DFT results

Calculations on Zr at the Ta position (ZrTa) in Ti3TaC2N2 (R-3m) (1 out of 4) with DFT-HSE06 yield a substitutional energy of -0.1 eV.
With DFT-HSE06, we obtain for BaCo2Ge2(100) (I4/mmm) (4.0-Å-thick slab) (remark: doubtful) a vacuum work function of 4.5 eV.